First-principles data

With MS2, we obtain for carbon in an interstitial position in monoclinic Mg₁₇GaAl₁₁ (Cm) a C binding energy (one added atom) of -1.41 eV, a relaxation volume Ω_rel of an interstitial carbon atom of -0.2 Å^3 and a Δμ_tot of the cell upon incorporation of a single C atom of 0.00 μB.
With r²SCAN, we obtain for carbon in an interstitial position in trigonal Zr₆O (P-31m) a C binding energy (one added atom) of 1.85 eV, a relaxation volume Ω_rel of an interstitial carbon atom of 5.8 Å^3 and a Δμ_tot of the cell upon incorporation of a single C atom of 0.00 μB.
With r²SCAN, we obtain for carbon in an interstitial position in rhombohedral ordered Ga₀.₅Al₁.₅O₃ (R-3) a C binding energy (one added atom) of -8.15 eV, a relaxation volume Ω_rel of an interstitial carbon atom of 18.3 Å^3 and a Δμ_tot of the cell upon incorporation of a single C atom of 0.00 μB.
Calculations on carbon in an interstitial position in scheelite-type YVO₄ with r²SCAN yield a C binding energy (one added atom) of -3.97 eV, a relaxation volume Ω_rel of an interstitial carbon atom of 15.4 Å^3 and a Δμ_tot of the cell upon incorporation of a single C atom of 2 μB.
Calculations on carbon in an interstitial position in trigonal Co₂AlSi₂ (P-3m1) with DFT-LDA yield a C binding energy (one added atom) of -2.40 eV, a relaxation volume Ω_rel of an interstitial carbon atom of 8.8 Å^3 and a Δμ_tot of the cell upon incorporation of a single C atom of 0.00 μB.
Calculations on carbon in an interstitial position in alpha-Sr₂V₂O₇ with r²SCAN yield a C binding energy (one added atom) of -3.61 eV, a relaxation volume Ω_rel of an interstitial carbon atom of 7.7 Å^3 and a Δμ_tot of the cell upon incorporation of a single C atom of 2 μB.
Calculations on carbon in an interstitial position in triclinic Sr₁₁LaFe₆Mo₆O₃₆ (P1) with r2SCAN+U yield a C binding energy (one added atom) of -2.87 eV, a relaxation volume Ω_rel of an interstitial carbon atom of 24.1 Å^3 and a Δμ_tot of the cell upon incorporation of a single C atom of -2 μB.
With r²SCAN, we obtain for carbon in an interstitial position in orthorhombic MnFe₄Si₃ (Amm2) a C binding energy (one added atom) of -0.19 eV, a relaxation volume Ω_rel of an interstitial carbon atom of -0.4 Å^3 and a Δμ_tot of the cell upon incorporation of a single C atom of -2.79 μB.
Calculations on interstitial C in Cd4ZnO5 (R3m) with r²SCAN yield a C binding energy (one added atom) of -1.53 eV, a relaxation volume Ω_rel of an interstitial carbon atom of 10.4 Å^3 and a Δμ_tot of the cell upon incorporation of a single C atom of 0.00 μB.
Calculations on interstitial C in Zr3GaO (Cmcm) with r²SCAN (remark: with the framework broken) yield a C binding energy (one added atom) of 0.11 eV.
With r²SCAN, we obtain for carbon in an interstitial position in L12 Cu₃Ag a C binding energy (one added atom) of -1.90 eV, a relaxation volume Ω_rel of an interstitial carbon atom of 7.6 Å^3 and a Δμ_tot of the cell upon incorporation of a single C atom of 0.00 μB.
Calculations on carbon in an interstitial position in D03-ordered Fe₃Co with r²SCAN yield a C binding energy (one added atom) of -1.36 eV, a relaxation volume Ω_rel of an interstitial carbon atom of 6.6 Å^3 and a Δμ_tot of the cell upon incorporation of a single C atom of -0.44 μB.
Calculations on carbon in an interstitial position in rhombohedral Fe₇Pt₆ (R-3m) with r²SCAN yield a C binding energy (one added atom) of -1.97 eV, a relaxation volume Ω_rel of an interstitial carbon atom of 10.1 Å^3 and a Δμ_tot of the cell upon incorporation of a single C atom of -0.93 μB.
Calculations on a native carbon interstitial in hexagonal Ta₄GaC₃ (P6₃/mmc) with r²SCAN yield a C binding energy (one added atom) of -1.43 eV, a relaxation volume Ω_rel of an interstitial carbon atom of 5.0 Å^3 and a Δμ_tot of the cell upon incorporation of a single C atom of 0.00 μB.
With r²SCAN, we obtain for carbon in an interstitial position in tetragonal Ba₂SrB₁₈ (P4/mmm) a C binding energy (one added atom) of -3.56 eV, a relaxation volume Ω_rel of an interstitial carbon atom of 8.4 Å^3 and a Δμ_tot of the cell upon incorporation of a single C atom of 0.00 μB.
Calculations on carbon in an interstitial position in orthorhombic SrNb₈O₁₄ (Pbam) with r²SCAN (remark: may include the filling of a band) yield a C binding energy (one added atom) of -0.80 eV.